{"formula": "VCo2Ga5", "sg": "P42/m", "xc": "r2SCAN", "D_calc [g/cm^3]": 7.11, "atomisation energy per atom [eV per atom]": 3.67, "electronic DOS g(EF) [per eV per atom]": 0.571}
{"formula": "CrIrO4", "sg": "No. 113", "xc": "PBE", "D_calc [g/cm^3]": 8.30, "energy above the convex hull of competing phases [meV/atom]": -4, "atomisation energy per atom [eV per atom]": 5.34, "electronic DOS g(EF) [per eV per atom]": 0.27}
{"formula": "NaLi2BiS3", "sg": "P3m1", "xc": "r2SCAN+rVV10", "D_calc [g/cm^3]": 3.94, "atomisation energy per atom [eV per atom]": 3.39}
{"formula": "La2GaGe2", "sg": "Amm2", "xc": "LDA", "D_calc [g/cm^3]": 7.02, "electronic DOS g(EF) [per eV per atom]": 0.70}
{"formula": "Y3Hg2", "sg": "No. 127", "xc": "r2SCAN", "D_calc [g/cm^3]": 8.12, "energy above the convex hull of competing phases [meV/atom]": 19, "atomisation energy per atom [eV per atom]": 3.16, "electronic DOS g(EF) [per eV per atom]": 0.48}
{"formula": "Mg2WTe2Cl4", "sg": "R3m", "xc": "r2SCAN", "D_calc [g/cm^3]": 4.71, "energy above the convex hull of competing phases [meV/atom]": 16, "atomisation energy per atom [eV per atom]": 3.80}
{"formula": "Tm3O3ICl2", "sg": "No. 12", "xc": "PBE", "D_calc [g/cm^3]": 5.93, "energy above the convex hull of competing phases [meV/atom]": 35}
{"formula": "SrBiTe", "sg": "No. 31", "xc": "r2SCAN", "D_calc [g/cm^3]": 6.25, "energy above the convex hull of competing phases [meV/atom]": 63, "atomisation energy per atom [eV per atom]": 3.41, "electronic DOS g(EF) [per eV per atom]": 0.00}
{"formula": "KCuPo", "sg": "No. 194", "xc": "PBE", "D_calc [g/cm^3]": 5.34, "atomisation energy per atom [eV per atom]": 2.69, "electronic DOS g(EF) [per eV per atom]": 0.01}
{"formula": "K4Al3Si3O12Cl", "sg": "P-43n", "xc": "r2SCAN", "D_calc [g/cm^3]": 2.28, "energy above the convex hull of competing phases [meV/atom]": 3, "atomisation energy per atom [eV per atom]": 5.72}
{"formula": "NaPo", "sg": "No. 194", "xc": "r2SCAN+rVV10", "D_calc [g/cm^3]": 5.71, "energy above the convex hull of competing phases [meV/atom]": 39, "atomisation energy per atom [eV per atom]": 2.48}
{"formula": "NaCu4S4", "sg": "P-3m1", "xc": "r2SCAN", "D_calc [g/cm^3]": 4.39, "energy above the convex hull of competing phases [meV/atom]": 49, "atomisation energy per atom [eV per atom]": 3.59, "electronic DOS g(EF) [per eV per atom]": 0.24}